DFT results

| Compound | Space group | Case | Method | Remark | Result |
|---|---|---|---|---|---|
| MgZn3C4N8 | R-3m | - | GGA-PBEsol | - | static dielectric constant 15.1 |
| matlockite-type BaFCl | - | (100) surface, film 8.7 angstroms in thickness | GGA-PBEsol | - | ionization energy 6.36 eV |
| scandium(III) selenide | - | Y replacing Sc (Y_Sc) in a sheet, 1/14 substitution | r²SCAN+rVV10 | - | electron affinity 4.87 eV |
| AgAuB2O4 | C2 | - | PBEsol+D3(BJ) | - | hole mass (harmonic mean over directions) 1.763 m_e |
| tin sesquisulfide | - | Sb replacing S (Sb_S) (2-fold site) in a sheet, 1/18 substitution | rev-vdW-DF2 | doubtful: it includes the strain energy of another functional's geometry | substitution energy 1.59 eV |
| MgZr₃Pd₁₂ | P4/mmm | neutral C interstitial (Cᵢ), 32-atom simulation cell | r²SCAN | - | density of states within about 0.4 eV of the Fermi level 0.316 states/eV per atom |
| TiW3 | R-3m | (0001) surface, 3.7 Å film | r²SCAN | - | mean distance to the nearest neighbour 2.534 Å; distance between the film's outermost nuclei 2.729 Å; shortest distance between two atoms 2.398 Å |
| Sb6Se2Te7 | Cm | neutral Sb vacancy (site 3 of 6), 45-atom cell, from the pure elements | r²SCAN | doubtful: it includes the strain energy of another functional's geometry | formation energy 1.18 eV |
| KCuTe | - | (11-20) film, about 11 Å thick (on the ordered crystal's own axes), with Na for the outermost K | HISS | - | calculated band gap 2.47 eV |
| Ga₃PSb₂ | R3 | - | AM05 | - | calculated gap between filled and empty levels 0.000 eV |
| YAgSe₂ | P3̄m1 | (112̄0) surface, film 8.0 angstroms in thickness | GGA-PBEsol | - | surface energy 0.63 J/m2 |
| KCdBiCl₆ | P312 | (112̄0) surface, film 10.4 angstroms in thickness | HSE12s | - | calculated smallest direct gap 4.434 eV |
| Ca2BiO4 | Fd-3m | neutral Ca vacancy, 56-atom cell | HSEsol | - | density of states within about 0.4 eV of the Fermi level 0.233 states/eV per atom |
| Cs₂GeF₂Cl₄ | I4/mmm | (100) surface, film 10.5 angstroms in thickness | r²SCAN+SOC | doubtful: it includes the strain energy of another functional's geometry | surface energy 0.12 J/m2 |
| VW₂Si₆ | I4/mmm | - | optB88-vdW | doubtful: it includes the strain energy of another functional's geometry | formation energy -0.14 eV/atom |
| TaRuRhGe | I4̄m2 | - | HSE | doubtful: it includes the strain energy of another functional's geometry | formation energy -0.67 eV/atom |
| YZrPSe | R3m | neutral Se interstitial, 28-atom cell | HSE | - | density of states within about 0.4 eV of the Fermi level 0.261 states/eV per atom |
| Zr₄NiGa | I422 | (100) surface, film 6.7 angstroms in thickness | GGA-PBEsol | - | work function 3.34 eV |
| bismuth selenide | R3̄c | neutral interstitial Se (Seᵢ), Se-rich environment, 30 atoms per supercell | LDA | doubtful: it includes the strain energy of another functional's geometry | formation energy 0.49 eV |
| Hf₃Ni₂Si₄ | C2/m | Ge replacing Si (Ge_Si) (3-fold site), 1/12 substitution | r²SCAN | - | lattice constant a 9.606 Å; lattice constant b 3.912 Å; lattice constant c 7.588 Å; mean distance from the doped site to its 3 nearest neighbours 2.383 Å; change in volume per atom 0.642 % |
| FrNa₂AsS₄ | I4̄2m | - | r²SCAN+D3(BJ) | - | mean electron effective mass 0.85 m_e |
| tricalcium silicate | P6₃mc | - | HSE | - | calculated widest gap near the Fermi level 4.455 eV; calculated gap between filled and empty levels 4.455 eV |
| K₂N₂F | P1̄ | Si replacing N (Si_N), 1/14 substitution | r²SCAN | - | lattice constant a 3.802 Å; lattice constant b 4.042 Å; lattice constant c 7.352 Å; mean distance from the doped site to its nearest neighbour 1.604 Å; change in volume per atom 5.092 % |
| CrGa3 | P42/mnm | neutral Cr vacancy, 32-atom cell, Ga-rich | WC | doubtful: it includes the strain energy of another functional's geometry | formation energy 1.36 eV |